Simulation summary

Within HSE, Y₂Cu₂SnGe (P3m1) is found to have a calculated band-gap energy of 0.00 eV.
Rh2O3(II)-type Fe2O3 (Pbcn) was studied in HSE, where its calculated band-gap energy equals 3.08 eV. Measurements on Fe2O3 (R-3c) find a band gap of 2.3 eV (approximate).
RbClO₃ (R3m) was studied in HSE, where its calculated band-gap energy equals 6.88 eV.
GdTbCl₆ (C2) was studied in HSE (remark: 4f levels left out), where its calculated band-gap energy equals 5.73 eV.
Within HSE, SmYS₂Br₂ (Pmm2) (remark: 4f levels left out) is found to have a calculated band-gap energy of 3.75 eV.
Within HSE, KAlVF₆ (Imma) is found to have a calculated band-gap energy of 3.53 eV.
Pd₅Pt₂Au (C2/m) was studied in r²SCAN, where its calculated band-gap energy equals 0.00 eV.
Ca₆Se₅ (C2/m) was studied in HSE, where its calculated band-gap energy equals 0.89 eV.